Calculated properties

According to r2SCAN, a-B14Fe64Ge7Mo15 (remark: a learned potential made the glass) has a mass density ρm of 7.964 g cm⁻³, a mean coordination number of 12.1, an average bond distance of 2.558 Å and a formation energy of 0.100 eV per atom.
At the r2SCAN+rVV10 level, melt-quenched amorphous Zn0.55Si0.3Ga0.15O1.375 (remark: a learned potential made the glass) shows a mass density ρm of 4.309 g cm⁻³, a modulus of elasticity of 82.8 GPa, an average number of nearest neighbors per cation of 4.12, an average bond distance of 1.863 Å and a formation energy of -2.16 eV per atom.
According to r2SCAN+rVV10, melt-quenched amorphous Ge29Se8Si21Te42 (remark: a learned potential made the glass) has a mass density ρm of 4.653 g cm⁻³, a modulus of elasticity of 27.6 GPa, a mean coordination number of 3.02, an average bond distance of 2.547 Å and a formation energy of 0.0265 eV per atom.
At the r2SCAN+rVV10 level, melt-quenched amorphous Al0.5Si0.28P0.12B0.1O1.76 (remark: a learned potential made the glass) shows a mass density ρm of 2.494 g cm⁻³, a modulus of elasticity of 84.9 GPa, an average number of nearest neighbors per cation of 4.09, an average bond distance of 1.679 Å and a formation energy of -2.94 eV per atom.
At the a learned potential level, melt-quenched amorphous Ge15S63Sb22 shows a ρ_mass of 3.332 g cm⁻³, a number of atoms per unit volume of 34.67 atoms/nm³ and a mean coordination number of 2.546.
At the r2SCAN level, a-B38Co12Mo50 (remark: a learned potential made the glass) shows a mass density ρm of 8.626 g cm⁻³, a mean coordination number of 11.6, an average bond distance of 2.526 Å and a formation energy of -0.0819 eV per atom.
At the r2SCAN+rVV10 level, melt-quenched amorphous Zr0.5Ti0.35Bi0.15O1.925 (remark: a learned potential made the glass) shows a mass density ρm of 5.583 g cm⁻³, a modulus of elasticity of 116 GPa, an average number of nearest neighbors per cation of 6.17, an average bond distance of 2.103 Å and a formation energy of -3.25 eV per atom.
At the r2SCAN+rVV10 level, melt-quenched amorphous SiO2 (remark: a learned potential made the glass) shows a mass density ρm of 2.171 g cm⁻³, an average number of nearest neighbors per cation of 4.01, an average bond distance of 1.621 Å and a formation energy of -2.97 eV per atom.
At the r2SCAN level, a-B33Fe55Zr12 (remark: a learned potential made the glass) shows a mass density ρm of 6.899 g cm⁻³, a mean coordination number of 11.5, an average bond distance of 2.469 Å and a formation energy of -0.112 eV per atom.
According to r2SCAN, amorphous Fe71Co15P14 (remark: a learned potential made the glass) has a mass density ρm of 7.424 g cm⁻³, a mean coordination number of 12.4, an average bond distance of 2.565 Å and a formation energy of -0.0545 eV per atom.
At the r2SCAN level, amorphous Co83Hf17 (remark: a learned potential made the glass) shows a mass density ρm of 10.51 g cm⁻³, a mean coordination number of 12.5, an average bond distance of 2.615 Å and a formation energy of -0.0358 eV per atom.
At the a learned potential level, melt-quenched amorphous As27Sb18Se9.9Te45.1 shows a ρ_mass of 5.509 g cm⁻³, a number of atoms per unit volume of 30.86 atoms/nm³ and a mean coordination number of 2.733.
According to r2SCAN+rVV10, melt-quenched amorphous Si0.57La0.3Mg0.13OxNy (N/(N+O) = 0.55) (remark: a learned potential made the glass) has a mass density ρm of 4.313 g cm⁻³, a modulus of elasticity of 117 GPa, an average number of nearest neighbors per cation of 4.95, an average bond distance of 2.119 Å and a formation energy of -2.18 eV per atom.
According to r2SCAN+rVV10, melt-quenched amorphous Ge5Se30Si20Te45 (remark: a learned potential made the glass) has a mass density ρm of 4.356 g cm⁻³, a modulus of elasticity of 15.2 GPa, a mean coordination number of 2.52, an average bond distance of 2.484 Å and a formation energy of -0.129 eV per atom.
According to r2SCAN+rVV10, melt-quenched amorphous Si0.88B0.12O1.94 (remark: a learned potential made the glass) has a mass density ρm of 2.106 g cm⁻³, a modulus of elasticity of 58.6 GPa, an average number of nearest neighbors per cation of 3.88, an average bond distance of 1.598 Å and a formation energy of -2.91 eV per atom.
According to r2SCAN+rVV10, amorphous Ge20Se80 (remark: a learned potential made the glass) has a mass density ρm of 4.139 g cm⁻³, a modulus of elasticity of 12.5 GPa, a mean coordination number of 2.40, an average bond distance of 2.374 Å and a formation energy of -0.0954 eV per atom.
At the r2SCAN+rVV10 level, melt-quenched amorphous Ge30S30Sb32Sn8 (remark: a learned potential made the glass) shows a mass density ρm of 4.934 g cm⁻³, a modulus of elasticity of 35.6 GPa, a mean coordination number of 3.14, an average bond distance of 2.602 Å and a formation energy of -0.0559 eV per atom.
According to r2SCAN, a-B31Cu7Fe55Zr7 (remark: a learned potential made the glass) has a mass density ρm of 7.112 g cm⁻³, a mean coordination number of 11.7, an average bond distance of 2.449 Å and a formation energy of -0.0539 eV per atom.
At the r2SCAN+rVV10 level, amorphous Ge20Sb14Se66 (remark: a learned potential made the glass) shows a mass density ρm of 4.490 g cm⁻³, a modulus of elasticity of 15.6 GPa, a mean coordination number of 2.56, an average bond distance of 2.461 Å and a formation energy of -0.194 eV per atom.
According to r2SCAN+rVV10, amorphous Ge22Te28S25Se25 (remark: a learned potential made the glass) has a mass density ρm of 4.178 g cm⁻³, a modulus of elasticity of 14.8 GPa, a mean coordination number of 2.47, an average bond distance of 2.416 Å and a formation energy of -0.124 eV per atom.
At the r2SCAN+rVV10 level, melt-quenched amorphous Si0.71B0.29O1.855 (remark: a learned potential made the glass) shows a mass density ρm of 2.101 g cm⁻³, a modulus of elasticity of 53.5 GPa, an average number of nearest neighbors per cation of 3.70, an average bond distance of 1.561 Å and a formation energy of -2.86 eV per atom.
At the r2SCAN+rVV10 level, amorphous Ge29Si21In8Te42 (remark: a learned potential made the glass) shows a mass density ρm of 5.021 g cm⁻³, a modulus of elasticity of 35.3 GPa, a mean coordination number of 3.18, an average bond distance of 2.613 Å and a formation energy of 0.0230 eV per atom.
At the r2SCAN+rVV10 level, melt-quenched amorphous Al0.47Hf0.36W0.17O1.935 (remark: a learned potential made the glass) shows a mass density ρm of 6.358 g cm⁻³, a modulus of elasticity of 117 GPa, an average number of nearest neighbors per cation of 5.27, an average bond distance of 1.939 Å and a formation energy of -3.16 eV per atom.
At the r2SCAN+rVV10 level, melt-quenched amorphous Zn0.45Si0.3W0.14In0.11O1.635 (remark: a learned potential made the glass) shows a mass density ρm of 4.904 g cm⁻³, a modulus of elasticity of 73.8 GPa, an average number of nearest neighbors per cation of 4.43, an average bond distance of 1.887 Å and a formation energy of -2.22 eV per atom.
At the r2SCAN+rVV10 level, melt-quenched amorphous Ge21Sb22Se28Te29 (remark: a learned potential made the glass) shows a mass density ρm of 5.305 g cm⁻³, a modulus of elasticity of 21.4 GPa, a mean coordination number of 2.73, an average bond distance of 2.678 Å and a formation energy of -0.0670 eV per atom.
According to r2SCAN+rVV10, amorphous Ge27S45Te28 (remark: a learned potential made the glass) has a mass density ρm of 3.790 g cm⁻³, a modulus of elasticity of 17.8 GPa, a mean coordination number of 2.55, an average bond distance of 2.373 Å and a formation energy of -0.172 eV per atom.
According to r2SCAN+rVV10, melt-quenched amorphous As50Sn7Te43 (remark: a learned potential made the glass) has a mass density ρm of 5.407 g cm⁻³, a modulus of elasticity of 21.1 GPa, a mean coordination number of 2.72, an average bond distance of 2.670 Å and a formation energy of 0.0771 eV per atom.
According to r2SCAN, a-Co70Fe15Zr15 (remark: a learned potential made the glass) has a mass density ρm of 8.271 g cm⁻³, a mean coordination number of 12.4, an average bond distance of 2.622 Å and a formation energy of -0.0171 eV per atom.
According to a learned potential, melt-quenched amorphous Si0.8Al0.2OxNy (N/(N+O) = 0.2) has a ρ_mass of 2.509 g cm⁻³, a number of atoms per unit volume of 75.18 atoms/nm³ and a coordination number averaged over all cations of 4.026.
At the r2SCAN+rVV10 level, melt-quenched amorphous Ge27Se45Te28 (remark: a learned potential made the glass) shows a mass density ρm of 4.627 g cm⁻³, a modulus of elasticity of 15.5 GPa, a mean coordination number of 2.54, an average bond distance of 2.479 Å and a formation energy of -0.103 eV per atom.
At the r2SCAN+rVV10 level, amorphous Si55Al35La10 oxide (remark: a learned potential made the glass) shows a mass density ρm of 2.911 g cm⁻³, a modulus of elasticity of 76.7 GPa, an average number of nearest neighbors per cation of 4.38, an average bond distance of 1.821 Å and a formation energy of -3.12 eV per atom.
According to r2SCAN+rVV10, melt-quenched amorphous Ag15Sb21Se8Te56 (remark: a learned potential made the glass) has a mass density ρm of 6.282 g cm⁻³, a modulus of elasticity of 26.2 GPa, a mean coordination number of 3.35, an average bond distance of 2.861 Å and a formation energy of 2.18e-05 eV per atom.